Q: What does PBEsol give for Lu2Zr2O7 (space group C2/m, no. 12)?
A: The CBM effective mass is 0.49 m0.

Q: What does vdW-DF3-opt2 give for MgTa2O6 (space group Amm2, no. 38) (remark: doubtful)?
A: The CBM effective mass is 1.48 m0.

Task: estimate the PBEsol+D3 result for Li4AuI2Cl (space group P2/m, no. 10).
Answer: CBM effective mass 0.23 m0

Task: estimate the optB88-vdW result for CaSc2Se4 (space group I422, no. 97).
Answer: CBM effective mass 1.06 m0

Task: estimate the PBEsol result for Cs2CdCl2Br2 (space group I4/mmm).
Answer: CBM effective mass 0.45 m0

Q: What does rev-vdW-DF2 give for KRbGeAs2 (space group Ima2, no. 46)?
A: The CBM effective mass is 0.16 m0.

Q: What does LDA give for Ti2Ni2GeSi (space group R3m, no. 160)?
A: The CBM effective mass is 0.86 m0.

Q: What does rev-vdW-DF2 give for BaMgZnSe3 (space group Cmcm, no. 63)?
A: The CBM effective mass is 0.37 m0.

Task: estimate the r2SCAN result for CaSbO2Cl (space group P21/m).
Answer: CBM effective mass 0.87 m0

Q: What does r2SCAN give for half-Heusler NbIrGe?
A: The CBM effective mass is 0.25 m0.

Q: What does LDA give for AlGa2B2P5 (space group Imm2, no. 44) (remark: doubtful: the gap is so narrow that the bands may be inverted)?
A: The CBM effective mass is 0.32 m0.

Q: What does PBEsol give for ordered Mg0.8Zn0.2Se (space group I-4m2, no. 119)?
A: The CBM effective mass is 0.17 m0.